{"compound": "(-111) crystal plane of beta-phase ZrF4, as a surface", "system": "reaction ZrCl* + F* + SiCl4(g) → ZrCl2* + SiFCl3(g) at a top Zr atom (originally bonded to 6 F), periodic surface cell, 1.80 nm² in area", "method": "HSE06-D3(BJ)//r2SCAN+rVV10", "remark": "not checked against measurements", "reaction energy of ligand uptake [eV]": -0.08}
{"compound": "HfF4(100) with one added HfF4 unit", "system": "reaction HfBr* + F* + SiBr4(g) → HfBr2* + SiFBr3(g) at the added Hf atom (originally bonded to 6 F), 1.52 nm² cell", "method": "RPBE//r2SCAN+rVV10", "remark": "not checked against measurements", "reaction energy of ligand uptake [eV]": -0.11}
{"compound": "F-terminated bixbyite In2O3(111) (3.4 F nm⁻²)", "system": "reaction In* + F* + HI(g) → InI* + HF(g) at a top In atom (originally bonded to 3 O and 3 F), periodic surface cell, 1.78 nm² in area", "method": "r2SCAN+rVV10", "remark": "not checked against measurements", "reaction energy of ligand uptake [eV]": -0.63}
{"compound": "fluorinated hexagonal wurtzite (P6_3mc) ZnO(10-10) with 11.9 F/nm²", "system": "reaction Zn(PMe3)* + PMe3(g) → Zn(PMe3)2* at a top Zn atom (originally bonded to 4 F and 1 O), periodic surface cell, 1.34 nm² in area", "method": "rev-vdW-DF2//r2SCAN+rVV10", "remark": "not checked against measurements; a state may be metastable; the surface is metastable, as it has a lower form", "reaction energy of ligand uptake [eV]": -1.59}
{"compound": "clean α-Al2O3(0001)", "system": "reaction AlCl3(py)* + pyridine(g) → AlCl3(py)2* (py = pyridine) at a top Al atom (originally bonded to 3 O), periodic surface cell, 1.37 nm² in area", "method": "ωB97M-V//r2SCAN+rVV10", "remark": "not checked against measurements; a state may be metastable; crowded by its periodic images", "reaction energy of ligand uptake [eV]": -1.06}
{"compound": "α-AlF3(01-12) at its fivefold site", "system": "reaction Al* + F* + HCl(g) → AlCl* + HF(g) at a top Al atom (originally bonded to 5 F), 1.92 nm² cell", "method": "rev-vdW-DF2//r2SCAN+rVV10", "remark": "not checked against measurements; a state may be metastable", "reaction energy of ligand uptake [eV]": 0.97}
{"compound": "chlorinated monoclinic HfO2(-111), with 9.2 Cl per nm²", "system": "reaction Hf(C2H5)2* + Cl* + C2H6(g) → Hf(C2H5)3* + HCl(g) at a top Hf atom (originally bonded to 4 O and 3 Cl), 1.31 nm² cell", "method": "RPBE//r2SCAN+rVV10", "remark": "not checked against measurements; includes the strain of a crowded layer; may include a rearrangement of the surface", "reaction energy of ligand uptake [eV]": 2.46}
{"compound": "LaF3(0001)", "system": "reaction La* + en(g) → La(en)* (en = ethylenediamine) at a top La atom (originally bonded to 9 F), 1.33 nm² cell", "method": "rev-vdW-DF2//r2SCAN+rVV10", "remark": "not checked against measurements", "reaction energy of ligand uptake [eV]": -1.47}
{"compound": "clean monoclinic ZrO2(-111) surface", "system": "reaction Zr(Me2amd)2* + H(Me2amd)(g) → Zr(Me2amd)3* + H* (on O) (Me2amd = N,N'-dimethylacetamidinate) at a top Zr atom (originally bonded to 6 O), periodic surface cell, 1.33 nm² in area", "method": "ωB97M-V//r2SCAN+rVV10", "remark": "not checked against measurements; a state may be metastable; crowded by its periodic images; the last uptake includes an O atom's return to its site", "reaction energy of ligand uptake [eV]": -0.57}
{"compound": "(10-14) MgCl2 surface", "system": "reaction Mg(OCH3)* + Cl* + CH3OH(g) → Mg(OCH3)2* + HCl(g) at a top Mg atom (originally bonded to 5 Cl), periodic surface cell, 1.56 nm² in area", "method": "rev-vdW-DF2//r2SCAN+rVV10", "remark": "not checked against measurements", "reaction energy of ligand uptake [eV]": 0.23}
{"compound": "(01-12) InF3 surface", "system": "reaction InH2* + F* + H2(g) → InH3* + HF(g) at a top In atom (originally bonded to 6 F), periodic surface cell, 1.17 nm² in area", "method": "rev-vdW-DF2//r2SCAN+rVV10", "remark": "not checked against measurements; a state may be metastable", "reaction energy of ligand uptake [eV]": 0.93}
{"compound": "anatase TiO2(101) covered with 10.3 F per nm²", "system": "reaction TiCl2* + F* + SiCl4(g) → TiCl3* + SiFCl3(g) at a top Ti atom (originally bonded to 4 O and 2 F), periodic surface cell, 1.16 nm² in area", "method": "HSE06-D3(BJ)//r2SCAN+rVV10", "remark": "not checked against measurements; a state may be metastable", "reaction energy of ligand uptake [eV]": 1.10}
{"compound": "SnF4(001)", "system": "reaction Sn(acac)2* + F* + Hacac(g) → Sn(acac)3* + HF(g) at a top Sn atom (originally bonded to 6 F), 1.65 nm² cell", "method": "r2SCAN+rVV10", "remark": "not checked against measurements; a state may be metastable; crowded by its periodic images", "reaction energy of ligand uptake [eV]": 0.64}
{"compound": "(100) HfF4 surface", "system": "reaction Hf(NMe2)3* + F* + Ga(NMe2)3(g) → Hf(NMe2)4* + GaF(NMe2)2(g) at a top Hf atom (originally bonded to 6 F), periodic surface cell, 1.52 nm² in area", "method": "HSE06-D3(BJ)//r2SCAN+rVV10", "remark": "not checked against measurements; a state may be metastable", "reaction energy of ligand uptake [eV]": -0.05}
{"compound": "a-AlOF", "system": "reaction Al(C2H5)* + F* + C2H6(g) → Al(C2H5)2* + HF(g) at a top Al atom (originally bonded to 4 F and 2 O), reconstructed surface, 1.39 nm² cell", "method": "r2SCAN+rVV10", "remark": "not checked against measurements; a state may be metastable; one site of one small amorphous model", "reaction energy of ligand uptake [eV]": 3.05}
{"compound": "F-terminated β-Ga2O3(010) (11.6 F/nm²)", "system": "reaction GaCl2* + F* + HCl(g) → GaCl3* + HF(g) at a top Ga atom (originally bonded to 3 F and 2 O), periodic surface cell, 1.37 nm² in area", "method": "HSE06-D3(BJ)//r2SCAN+rVV10", "remark": "not checked against measurements; a state may be metastable; the surface is metastable, as it has a lower form", "reaction energy of ligand uptake [eV]": 0.26}
{"compound": "(111) crystal plane of beta-phase PbF2, as a surface", "system": "reaction Pb* + F* + Hacac(g) → Pb(acac)* + HF(g) at a top Pb atom (originally bonded to 7 F), periodic surface cell, 1.35 nm² in area", "method": "ωB97M-V//r2SCAN+rVV10", "remark": "not checked against measurements", "reaction energy of ligand uptake [eV]": -0.18}
{"compound": "fluorinated bixbyite Y2O3(111), with 3.1 F per nm²", "system": "reaction Y(CH3)2* + F* + Al(CH3)3(g) → Y(CH3)3* + AlF(CH3)2(g) at a top Y atom (originally bonded to 3 O and 3 F), 1.94 nm² cell", "method": "r2SCAN+rVV10", "remark": "not checked against measurements; a state may be metastable", "reaction energy of ligand uptake [eV]": 0.97}
{"compound": "(110) MgF2 surface", "system": "reaction Mg(NH3)* + NH3(g) → Mg(NH3)2* at a top Mg atom (originally bonded to 5 F), periodic surface cell, 1.58 nm² in area", "method": "ωB97M-V//r2SCAN+rVV10", "remark": "not checked against measurements; a state may be metastable", "reaction energy of ligand uptake [eV]": -0.10}
{"compound": "α-cristobalite SiO2(101) with 4.9 F atoms per nm²", "system": "reaction Si* + F* + Hacnac(g) → Si(acnac)* + HF(g) (acnac = 4-iminopent-2-en-2-olate) at a top Si atom (originally bonded to 3 O and 1 F), periodic surface cell, 1.63 nm² in area", "method": "rev-vdW-DF2//r2SCAN+rVV10", "remark": "not checked against measurements", "reaction energy of ligand uptake [eV]": 0.29}
{"compound": "GaF3(01-12) at its sixfold site", "system": "reaction Ga(CH3)2* + F* + Al(CH3)3(g) → Ga(CH3)3* + AlF(CH3)2(g) at a top Ga atom (originally bonded to 6 F), 2.01 nm² cell", "method": "RPBE//r2SCAN+rVV10", "remark": "not checked against measurements; a state may be metastable", "reaction energy of ligand uptake [eV]": -0.24}
{"compound": "(10-10) LaCl3 surface", "system": "reaction La* + PMe3(g) → La(PMe3)* at a top La atom (originally bonded to 8 Cl), periodic surface cell, 1.96 nm² in area", "method": "HSE06-D3(BJ)//r2SCAN+rVV10", "remark": "not checked against measurements", "reaction energy of ligand uptake [eV]": -1.44}